reaction Ru(acac)2(CO)2* → Ru(acac)(CO)2* + acac* on Ru(10-15) precovered with 1.2 acac per nm², 1.69 nm² cell, acac: acetylacetonate by RPBE//rev-vdW-DF2 (remark: the clean surface was searched harder than the layer; DFT didn't follow the whole path; it binds differently on the clean surface; the clean surface's value is doubtful; the top lies below the separated reactants or products) -> energy of the transition state less that on the clean surface, both relative to the gas 1.14 eV
reaction IrCp(CO)2* → IrCp(CO)* + CO* on Ir(111) precovered with 1.2 (Cp) per nm², surface cell area 1.61 nm² by r2SCAN+rVV10//rev-vdW-DF2 (remark: the same calculation in rev-vdW-DF2 missed its lab check on clean surfaces' barriers; it binds differently on the clean surface) -> energy of the transition state less that on the clean surface, both relative to the gas 0.37 eV